Calculated properties

Crystal  Theory  Remark  Result
single Ru adatom on the Ta(110) surface whose outermost layer is one-quarter Pt  transition-state theory on PBEsol with r²SCAN+rVV10's prefactor  not checked against measurements; the added element's arrangement is assumed  rate per path of hopping in the easiest direction (25 °C) 1.9e-06 s⁻¹; rate per path of hopping in the easiest direction (100 °C) 0.0081 s⁻¹; rate per path of hopping in the easiest direction (250 °C) 110 s⁻¹; rate per path of hopping in the easiest direction (400 °C) 23000 s⁻¹
a single Mo adatom on W(110) with Mg in a quarter of its top layer  transition-state theory on RPBE with r²SCAN+rVV10's prefactor  not checked against measurements; the added element's arrangement is assumed  rate per path of hopping in the easiest direction (25 °C) 1.2e-23 s⁻¹; rate per path of hopping in the easiest direction (100 °C) 2.2e-16 s⁻¹; rate per path of hopping in the easiest direction (250 °C) 4.1e-08 s⁻¹; rate per path of hopping in the easiest direction (400 °C) 0.0016 s⁻¹
a single Mo adatom on Cu(100) with a quarter monolayer of I  transition-state theory on r²SCAN+rVV10  not checked against measurements; a lower route may have been missed; the added element's arrangement is assumed  rate per path of hopping in the easiest direction (25 °C) 6900 s⁻¹; rate per path of hopping in the easiest direction (100 °C) 390000 s⁻¹; rate per path of hopping in the easiest direction (250 °C) 3.9e+07 s⁻¹; rate per path of hopping in the easiest direction (400 °C) 5e+08 s⁻¹
single Co adatom on the Mo(110) surface whose outermost layer is one-quarter W  transition-state theory on RPBE with r²SCAN+rVV10's prefactor  not checked against measurements; functionals disagree on its spin; the added element's arrangement is assumed  rate per path of hopping in the easiest direction (25 °C) 1100 s⁻¹; rate per path of hopping in the easiest direction (100 °C) 83000 s⁻¹; rate per path of hopping in the easiest direction (250 °C) 1.2e+07 s⁻¹; rate per path of hopping in the easiest direction (400 °C) 1.9e+08 s⁻¹
a single Ru adatom on Ru(0001) with Cu in a quarter of its top layer  transition-state theory on r²SCAN+rVV10  not checked against measurements; the slab's magnetism may be an artefact; the added element's arrangement is assumed  rate per path of hopping in the easiest direction (25 °C) 3.9e-06 s⁻¹; rate per path of hopping in the easiest direction (100 °C) 0.017 s⁻¹; rate per path of hopping in the easiest direction (250 °C) 240 s⁻¹; rate per path of hopping in the easiest direction (400 °C) 49000 s⁻¹
single Ru adatom on Rh(111) with both in-plane lattice constants reduced by 1.5%  transition-state theory on r²SCAN+rVV10 with PBEsol's prefactor  not checked against measurements; the slab's magnetism may be an artefact  rate per path of hopping in the easiest direction (25 °C) 1.2e+10 s⁻¹; rate per path of hopping in the easiest direction (100 °C) 3.4e+10 s⁻¹; rate per path of hopping in the easiest direction (250 °C) 1.1e+11 s⁻¹